DFT results

[EAM (force field)] FePdNi (I4mm): Hill shear modulus = 40.50 GPa, modulus of elasticity (Hill average) = 111.4 GPa, elastic modulus C11 = 223.6 GPa, elastic modulus C12 = 96.94 GPa, elastic modulus C13 = 143.2 GPa, elastic modulus C33 = 146.9 GPa